Simulation summary

bare W(110), N atom (in C8H24N4Ta; bonded to 2 C and Ta, and to W of the surface; one of 3 alike) of the adsorbed product of the step Ta(NMe2)5 → Ta(NMe2)4* + NMe2*, coverage 0.88 per nm²
functional: RPBE ΔSCF on r²SCAN+rVV10 geometries
remark: its lab check passed, but had no case like this; the product may have lower forms
N 1s BE (vs. E_F, one-point calibration to experiment): 399.22 eV

one Mo atom filling a single Si vacancy 2.6 Å beneath the Si/Ti-terminated (0001) facet of Ti₅Si₃
functional: rev-vdW-DF2
vertical position of Mo above the clean surface's outermost atoms: -2.50 Å
Mo offset from the lattice site: 0.23 Å
shortest Mo–Ti distance: 2.57 Å
shortest Mo–Si distance: 2.72 Å
Mo Bader charge: -1.32 e
maximum host-atom displacement: 0.21 Å

In-Ga-Zn oxide (amorphous, 1:3:6 metal atomic ratio), O atom (bonded to 1 Ga and 2 Zn at 1.83 to 1.97 Å) (the lower in coupling of 2 such), melt-quench model no. 8, without defects
functional: DFT-r2SCAN
remark: such values missed their lab check; a learned potential made the glass
electric quadrupole coupling constant C_Q of the O-17 nucleus: 4.18 MHz
electric-field-gradient (EFG) asymmetry η: 0.66

reaction Ir(EtCp)(cod)* → Ir(cyclo[C(CHCH3)CHCHCHCH])(cod)* + H* on Ir(111) precovered with 3.7 CO per nm², 1.61 nm² cell, cod: 1,5-cyclooctadiene
functional: optB88-vdW//rev-vdW-DF2
remark: the same calculation in rev-vdW-DF2 missed its lab check on clean surfaces' barriers
activation barrier relative to the adsorbed reactant: 0.78 eV

cubic indium oxide, substitutional Rh on the In site (RhIn), charge +1, spin 1/2, on the In site with 6 O at a mean 2.18 Å, about Ci symmetry, nucleus: O with 1 Rh at 1.99 Å and 3 In at 2.22 to 2.29 Å, 1.99 Å from the atom with the most spin, mean of 2 alike
functional: r²SCAN on HSE06 geometries
nuclear quadrupole coupling constant of ¹⁷O: -4.04 MHz
spin density integrated over the atom's Voronoi cell: 0.073 electrons

TiSi [Pnma], P migration by the interstitial mechanism, in the fastest direction, along [010]
functional: r²SCAN + harmonic transition-state theory
remark: not checked against measurements; most of the impurity would be trapped at vacancies, so a measured diffusivity would be lower
common logarithm of the diffusion constant in m² s⁻¹ at 100 °C: -26.2
common logarithm of the diffusion constant in m² s⁻¹ at 400 °C: -17.5
common logarithm of the diffusion constant in m² s⁻¹ at 800 °C: -13.5
Arrhenius activation energy E_a of diffusion at 400 °C: 1.43 eV
log10 of the diffusion pre-exponential factor D_0 (m²/s) at 400 °C: -6.8

substitutional Sc on the Ga site at the 180° domain wall lying in the (11-20) plane of wurtzite GaN, armchair inversion domain boundary, defect charge state 0, one defect per 114 Å² of wall area, wall kept planar as it moves
functional: PBEsol on r²SCAN+rVV10 geometries
remark: not checked against measurements
energy barrier for the DW to step through the point defect, easy direction of motion: 1.986 eV
E_a for the wall step through the defect, harder direction: 1.986 eV
largest overall uphill energy for the domain wall to get past the defect, easier of the two directions: 2.307 eV
E_a for domain-wall motion past the defect (overall, hard direction): 2.315 eV
energy barrier for moving the defect-free domain wall over the same wall area: 2.176 eV

O vacancy at the 180° domain boundary on the (010) plane in polar Pca2₁ HfO₂, with the tetragonal pattern kept and the polar layers in register, at -1% biaxial strain across the polar axis, charge 0, defect at (0.25, 0.25, 0.25) of the non-polar parent's cell, 4-fold O site, one defect per 53 Å² of wall
functional: r²SCAN on r²SCAN+rVV10 geometries
remark: not checked against measurements
trapping energy of the defect at the domain wall, positive if attractive: -0.002 eV
absolute difference in defect energy between the two domains: 0.001 eV

cubic boron nitride, substitutional Fe on the B site (FeB), charge -1, spin 2, about D2d symmetry, nucleus: N with 4 B at 1.56 to 1.59 Å, 3.0 Å from the atom with the most spin, mean of 8 alike
functional: DFT-HSE06
¹⁴N Fermi contact hyperfine constant: 0.36 MHz
¹⁴N dipolar HFCC A_dip (A∥ = A_iso + 2A_dip): 0.21 MHz
quadrupolar coupling constant C_Q for nitrogen-14: -0.19 MHz
EFG asymmetry (V_xx − V_yy)/V_zz: 0.80
spin density integrated over the atom's Voronoi cell: 0.005 electrons
PAW-sphere s spin population of the atom: 0.001 electrons

wurtzite AlN [P63mc], Ge on Al's site next to Mg on Al's site, charge +1, spin 1/2, about Cs symmetry, nucleus: Mg with 4 N at 1.99 to 2.20 Å, part of the defect, 2.2 Å from the atom with the most spin
functional: DD-PBE0 on HSE06 geometries
²⁵Mg quadrupolar coupling constant C_Q: 20.6 MHz
spin density integrated over the atom's Voronoi cell: 0.028 electrons

H₃PO₄ attack on a Si(OSiH₃)(OH)₂-OSiH₃ cluster representing SiO₂ with Si–O bond rupture in aqueous medium, 6 additional explicit water molecules, 1 M etchant, associative pathway, not the lowest path found
functional: ωB97M-V/C-PCM//B3LYP-D4
remark: this method missed its lab check
largest free energy barrier at 25 °C measured from the reactants or any preceding minimum: 91.4 kJ/mol

a 5-atom Mn cluster on Pt(111), lowest form found, unreacted with the surface
functional: DFT-PBEsol
remark: the same calculation in r2SCAN+rVV10 missed its lab check
E_b/n relative to isolated adatoms (positive = attractive): 0.00 eV
detachment energy of one atom to an isolated adatom: 0.04 eV
energy released per atom on forming the adsorbed cluster from free gas-phase atoms (positive if exothermic): 4.37 eV
fragmentation energy into adsorbed clusters of 3 and 2 atoms: 0.12 eV